Computed values

## RaIn2P2 [P63/mmc]
G0W0 from r2SCAN results
G0W0 Fermi surface complexity factor for holes: 2.0
mh* (G0W0, lightest direction): 0.06 m_e
mh* (G0W0, heaviest direction): 0.46 m_e
assured G₀W₀ valence-band complexity factor: 2.0
assured hole density-of-states effective mass (G0W0): 0.21 m_e

## cubic AlGa7P8 [#216]
G0W0 from r2SCAN results
G0W0 Fermi surface complexity factor for holes: 2.6
mh* (G0W0, lightest direction): 0.52 m_e
mh* (G0W0, heaviest direction): 0.52 m_e
assured G₀W₀ valence-band complexity factor: 2.6
assured hole density-of-states effective mass (G0W0): 0.98 m_e

## ZnGa2GeN4 [I-42m]
G0W0 from r2SCAN results
G0W0 Fermi surface complexity factor for holes: 1.4
mh* (G0W0, lightest direction): 0.78 m_e
mh* (G0W0, heaviest direction): 1.00 m_e
assured G₀W₀ valence-band complexity factor: 1.4
assured hole density-of-states effective mass (G0W0): 1.15 m_e

## tetragonal InKTe2 [#140]
G0W0 from r2SCAN results
G0W0 Fermi surface complexity factor for holes: 3.1
mh* (G0W0, lightest direction): 1.04 m_e
mh* (G0W0, heaviest direction): 1.04 m_e
assured G₀W₀ valence-band complexity factor: 3.1
assured hole density-of-states effective mass (G0W0): 2.23 m_e

## monoclinic AgInSe3Zn [#8]
G0W0 from r2SCAN results
G0W0 Fermi surface complexity factor for holes: 4.4
mh* (G0W0, lightest direction): 0.26 m_e
assured G₀W₀ valence-band complexity factor: 3.4
assured hole density-of-states effective mass (G0W0): 1.26 m_e

## monoclinic BiBr5Ca4 [#12]
G0W0 from r2SCAN results
G0W0 Fermi surface complexity factor for holes: 3.1
mh* (G0W0, lightest direction): 0.23 m_e
mh* (G0W0, heaviest direction): 6.34 m_e
assured G₀W₀ valence-band complexity factor: 3.1
assured hole density-of-states effective mass (G0W0): 1.33 m_e

## calcite-type BO3Sc [#167]
G0W0 from r2SCAN results
G0W0 Fermi surface complexity factor for holes: 9.4
mh* (G0W0, lightest direction): 2.34 m_e
mh* (G0W0, heaviest direction): 6.50 m_e
assured G₀W₀ valence-band complexity factor: 2.3
assured hole density-of-states effective mass (G0W0): 4.56 m_e

## rhombohedral InSbTe3 [#160]
G0W0 from r2SCAN results
G0W0 Fermi surface complexity factor for holes: 3.0
mh* (G0W0, lightest direction): 0.26 m_e
mh* (G0W0, heaviest direction): 0.31 m_e
assured G₀W₀ valence-band complexity factor: 3.0
assured hole density-of-states effective mass (G0W0): 0.58 m_e

## orthorhombic HfLi2O3 [#65]
G0W0 from r2SCAN results
G0W0 Fermi surface complexity factor for holes: 3.3
mh* (G0W0, lightest direction): 0.93 m_e
mh* (G0W0, heaviest direction): 6.54 m_e
assured G₀W₀ valence-band complexity factor: 3.3
assured hole density-of-states effective mass (G0W0): 3.44 m_e

## rhombohedral AlGeSe [#166]
G0W0 from r2SCAN results
G0W0 Fermi surface complexity factor for holes: 3.7
mh* (G0W0, lightest direction): 0.19 m_e
assured G₀W₀ valence-band complexity factor: 3.7
assured hole density-of-states effective mass (G0W0): 0.67 m_e

## Be2TeSe [P-4m2]
G0W0 from r2SCAN results
G0W0 Fermi surface complexity factor for holes: 0.9
mh* (G0W0, lightest direction): 0.37 m_e
mh* (G0W0, heaviest direction): 0.55 m_e
assured G₀W₀ valence-band complexity factor: 0.9
assured hole density-of-states effective mass (G0W0): 0.37 m_e

## RbInTe2 [I4/mcm]
G0W0 from r2SCAN results
G0W0 Fermi surface complexity factor for holes: 0.8
mh* (G0W0, lightest direction): 0.76 m_e
mh* (G0W0, heaviest direction): 1.14 m_e
assured G₀W₀ valence-band complexity factor: 0.8
assured hole density-of-states effective mass (G0W0): 0.73 m_e

## tetragonal GeHfO4 [#141]
G0W0 from r2SCAN results
G0W0 Fermi surface complexity factor for holes: 3.2
mh* (G0W0, lightest direction): 2.03 m_e
mh* (G0W0, heaviest direction): 4.83 m_e
assured G₀W₀ valence-band complexity factor: 1.7
assured hole density-of-states effective mass (G0W0): 4.39 m_e

## B3 MgSe
G0W0 from r2SCAN results
G0W0 Fermi surface complexity factor for holes: 2.0
mh* (G0W0, lightest direction): 1.28 m_e
mh* (G0W0, heaviest direction): 1.28 m_e
assured G₀W₀ valence-band complexity factor: 2.0
assured hole density-of-states effective mass (G0W0): 2.02 m_e

## orthorhombic N2SiZn [#33]
G0W0 from r2SCAN results
G0W0 Fermi surface complexity factor for holes: 4.2
mh* (G0W0, lightest direction): 0.55 m_e
mh* (G0W0, heaviest direction): 3.68 m_e
assured G₀W₀ valence-band complexity factor: 3.8
assured hole density-of-states effective mass (G0W0): 2.79 m_e

## trigonal CaP2Zn2 [#164]
G0W0 from r2SCAN results
G0W0 Fermi surface complexity factor for holes: 1.2
mh* (G0W0, lightest direction): 0.38 m_e
mh* (G0W0, heaviest direction): 0.70 m_e
assured G₀W₀ valence-band complexity factor: 1.2
assured hole density-of-states effective mass (G0W0): 0.52 m_e

## orthorhombic CaHfO3 [Pnma]
G0W0 from r2SCAN results
G0W0 Fermi surface complexity factor for holes: 1.4
mh* (G0W0, lightest direction): 0.78 m_e
mh* (G0W0, heaviest direction): 3.73 m_e
assured G₀W₀ valence-band complexity factor: 1.4
assured hole density-of-states effective mass (G0W0): 1.87 m_e

## lanarkite-type MoO5Pb2
G0W0 from r2SCAN results
G0W0 Fermi surface complexity factor for holes: 2.4
mh* (G0W0, lightest direction): 1.59 m_e
mh* (G0W0, heaviest direction): 38.44 m_e
assured G₀W₀ valence-band complexity factor: 2.4
assured hole density-of-states effective mass (G0W0): 4.51 m_e

## tetragonal AgGaTe2 [#122]
G0W0 from r2SCAN results
G0W0 Fermi surface complexity factor for holes: 0.9
mh* (G0W0, lightest direction): 0.23 m_e
mh* (G0W0, heaviest direction): 0.49 m_e
assured G₀W₀ valence-band complexity factor: 0.9
assured hole density-of-states effective mass (G0W0): 0.34 m_e

## Bi2TiO5 [Cmc21]
G0W0 from r2SCAN results
G0W0 Fermi surface complexity factor for holes: 1.0
mh* (G0W0, lightest direction): 1.09 m_e
mh* (G0W0, heaviest direction): 6.99 m_e
assured G₀W₀ valence-band complexity factor: 1.0
assured hole density-of-states effective mass (G0W0): 1.74 m_e

## monoclinic AsLaO3 [#11]
G0W0 from r2SCAN results
G0W0 Fermi surface complexity factor for holes: 3.1
mh* (G0W0, lightest direction): 0.67 m_e
mh* (G0W0, heaviest direction): 8.48 m_e
assured G₀W₀ valence-band complexity factor: 2.5
assured hole density-of-states effective mass (G0W0): 2.15 m_e

## orthorhombic GeSr2
G0W0 from r2SCAN results
G0W0 Fermi surface complexity factor for holes: 4.0
mh* (G0W0, lightest direction): 0.23 m_e
mh* (G0W0, heaviest direction): 3.12 m_e
assured G₀W₀ valence-band complexity factor: 4.0
assured hole density-of-states effective mass (G0W0): 1.38 m_e

## hexagonal Al2CaP2 [#194]
G0W0 from r2SCAN results
G0W0 Fermi surface complexity factor for holes: 1.8
mh* (G0W0, lightest direction): 0.13 m_e
mh* (G0W0, heaviest direction): 0.85 m_e
assured G₀W₀ valence-band complexity factor: 1.8
assured hole density-of-states effective mass (G0W0): 0.44 m_e